Simulation summary

With transition-state theory on optB88-vdW//r2SCAN+rVV10, we obtain for the reaction [C2H3O2]* + Ru(C6H6)(chd) → [C2H3O2]Ru(C6H6)* + chd (Ru(C6H6)(chd) = (benzene)(1,3-cyclohexadiene)ruthenium) at a full inhibitor layer of acetic acid (bound by AcOH + OH* → C2H3O2* + H2O; 0.7 per nm²) on methylated amorphous SiO2 (a model of SiOCH), with 2.8 Si-CH3 and 1.4 OH per nm² (1.45 nm² cell, gas at 10 Pa) (remark: not checked against measurements; from a constrained structure, not a true saddle; one patch of a glass that a learned potential made; the products lie above the transition state; the separated products may be too high; the slab may have a lower form; with estimated vibrations) a log₁₀ of the net reaction rate per surface site (s⁻¹) at 150 °C, side reactions ignored of -32.3, a log₁₀ of the net reaction rate per surface site (s⁻¹) at 250 °C, side reactions ignored of -25.8 and a log₁₀ of the net reaction rate per surface site (s⁻¹) at 350 °C, side reactions ignored of -21.4. Calculations on the reaction Ta(NMe2)5 → Ta(NMe2)4* + NMe2* (Ta(NMe2)5 = pentakis(dimethylamido)tantalum) at a full inhibitor layer of aniline (bound by aniline → C6H6N* + ½ H2; 2.0 per nm²) on clean W(110) surface (1.48 nm² cell, gas at 10 Pa) with transition-state theory on optB88-vdW//r2SCAN+rVV10 (remark: not checked against measurements; a product has no bond to the surface, and might desorb; the product can fall back, so it assumes a further step that takes 1 s; with estimated vibrations) yield a log₁₀ of the net reaction rate per surface site (s⁻¹) at 150 °C, side reactions ignored of -11.9, a log₁₀ of the net reaction rate per surface site (s⁻¹) at 250 °C, side reactions ignored of -11.0 and a log₁₀ of the net reaction rate per surface site (s⁻¹) at 350 °C, side reactions ignored of -11.7.